Calculated properties

Task: estimate the r²SCAN result for Co3Ir (space group Imm2).
Answer: logarithmic derivative of the magnetic moment with respect to volume 1.11 and bulk modulus −V(∂P/∂V) 241 GPa

Q: What does r2SCAN shifted to the HSE06 gap give for LaAgGe2S6 (space group C2/c)?
A: The calculated optical absorption onset relative to Eg is 0.18 eV, the lowest photon energy with direct absorption coefficient α_dir ≥ 10 μm⁻¹ is 3.00 eV, the linear absorption coefficient (direct transitions, 589 nm) is 0.00 per μm and the η_max of an ideal 0.5 μm thick solar cell (direct transitions only) is 8.4 %.

Q: What does r²SCAN give for Co3GaMn2 (space group P-3m1)?
A: The average volume per atom is 11.6 Å³/atom.

Q: What does r²SCAN give for CoRhSn4 (space group C2/c)?
A: The NN Co–Sn separation is 2.53 Å and the NN Rh–Sn separation is 2.64 Å.

Q: What does r²SCAN give for YCo4Zn (space group F-43m)?
A: The Fermi-level DOS projected onto Y 4d orbitals (per eV per Y atom) is 0.53, the Fermi-level DOS projected onto Co 3d orbitals (per eV per Co atom) is 1.19 and the Fermi-level DOS projected onto Zn 3d orbitals (per eV per Zn atom) is 0.010.

Task: estimate the r²SCAN result for ZrAu (space group P4/nmm).
Answer: ⟨q_Bader⟩(Zr) 1.15 e and ⟨q_Bader⟩(Au) -1.07 e

Task: estimate the r²SCAN result for CoCuHf4P2 (space group Pm).
Answer: density of states at the Fermi energy including spin-orbit interaction 0.48 per eV per atom and SOC-corrected cohesive energy 5.82 eV atom⁻¹

Task: estimate the r²SCAN result for Au4CaSn3Sr2 (space group P-4m2).
Answer: unscreened intraband plasma energy 3.97 eV, lowest of the three principal unscreened plasma energies 3.90 eV, lowest plasmon energy 11.63 eV, αs (opaque sample) 43 %, daylight transmission at 10 nm thickness 26 % and energy width ΔE of the hyperbolic window 0.00 eV

Q: What does r²SCAN give for Ge3La2Pd6 (space group P-62m)?
A: The absorption cross section per unit volume of a small sphere in water from 400 to 700 nm is 17 μm²/μm³ and the absorption cross section per unit volume of a small sphere in water from 700 to 1350 nm is 5.4 μm²/μm³.

Q: What does r²SCAN give for LaNi4Cu (space group P-6m2)?
A: The interband ε2 at 3 eV is 12 and the interband ε2 at 5 eV is 7.3.

Task: estimate the r2SCAN+rVV10 result for As2CsInZn (space group C2/m).
Answer: ⟨q_Bader⟩(Cs) 0.75 e, ⟨q_Bader⟩(Zn) 0.54 e, ⟨q_Bader⟩(In) 0.75 e and ⟨q_Bader⟩(As) -1.02 e

Q: What does r²SCAN give for CLa2MnZn (space group P4/mmm)?
A: The occupation n_5d per La atom is 2.4, the occupied La 5d band centre relative to EF is -1.80 eV, the occupation n_4f per La atom is 0.2, the occupied La 4f band centre relative to EF is -1.43 eV, the occupation n_3d per Mn atom is 5.5 and the occupied Mn 3d band centre relative to EF is -2.68 eV.

Task: estimate the r²SCAN result for Ta3Be2 (space group P4/mbm).
Answer: g(EF) 0.69 per eV per atom

Task: estimate the r²SCAN result for Al2CaZn3 (space group P6/mmm).
Answer: absorption cross section per unit volume of a small sphere in water from 400 to 700 nm 10 μm²/μm³ and absorption cross section per unit volume of a small sphere in water from 700 to 1350 nm 3.3 μm²/μm³

Task: estimate the r²SCAN result for Bi2BrLuO4 (space group P4/mmm).
Answer: hole eff. mass (ab plane) 1.1 m_e and mh* (∥ c) 0.94 m_e

Q: What does HSE06 give for C10H12N4O4 (space group P21)?
A: The calculated Eg is 4.76 eV.

Experiment gives Ca2Fe(PO4)2·4H2O (P-1) a density of 2.81 g/cm³ (anapaite).
Q: What does r2SCAN+U give for anapaite (Ca2Fe(PO4)2·4H2O)?
A: The E_hull is 0.0 meV/atom and the mass density is 2.83 g/cm3.

Q: What does r²SCAN give for ZnAl (space group P4/nmm)?
A: The absorption cross section per unit volume of a small sphere in water from 400 to 700 nm is 4.6 μm²/μm³ and the absorption cross section per unit volume of a small sphere in water from 700 to 1350 nm is 0.83 μm²/μm³.

Q: What does r2SCAN+rVV10 give for CsCd5Cl11 (space group C2/m)?
A: The occupation n_5p per Cs atom is 6.0, the occupied Cs 5p band center relative to the valence band maximum is -5.96 eV, the occupation n_4d per Cd atom is 10, the occupied Cd 4d band center relative to the valence band maximum is -6.79 eV, the occupation n_3p per Cl atom is 5.7 and the occupied Cl 3p band center relative to the valence band maximum is -1.56 eV.

Q: What does r²SCAN give for Cu3InNi4 (space group Pmma)?
A: The NN Ni–Cu separation is 2.45 Å and the NN Ni–In separation is 2.59 Å.

Q: What does r2SCAN+rVV10 shifted to the HSE06 gap give for Ba2MgP2 (space group Ibam)?
A: The refractive index along the a axis at 589 nm is 3.07, the refractive index at 589 nm for light polarized along b is 3.20 and the n (E ∥ c, λ = 589 nm) is 3.22.

Q: What does HSE06 give for K6BaI8 (space group Fm-3m)?
A: The calculated direct gap Eg^dir is 5.11 eV, the calculated electronic band gap Eg with SOC included is 4.76 eV and the calculated minimum direct band gap with spin-orbit coupling is 4.76 eV.

Task: estimate the r²SCAN result for YIrSn2 (space group Cmcm).
Answer: density of states at the Fermi energy including spin-orbit interaction 0.43 per eV per atom

Task: estimate the r2SCAN+rVV10 result for C5H16NO5P (space group P-1).
Answer: hydrostatic pressure coefficient of the energy gap 208 meV/GPa, calculated slope of Eg versus the natural logarithm of volume -2.76 eV and bulk modulus −V(∂P/∂V) 13.2 GPa